Simulation summary

crystal	symmetry	method	result
Ba2AuSe	Cmcm	PET-OMAD-S (machine-learned potential)	Voigt–Reuss–Hill shear modulus 13.93 GPa; Young's modulus E in the Hill approximation 36.29 GPa; VRH Poisson's ratio 0.303; longitudinal wave velocity of the polycrystalline aggregate 2.718 km/s; transverse acoustic velocity v$_{T}$ in polycrystalline form 1.445 km/s; Debye temperature from elastic constants 148.0 K
YURh$_{4}$B$_{4}$C$_{2}$	Cmmm, orthorhombic	DFT (PBEsol)	net magnetization 0.1 μB/atom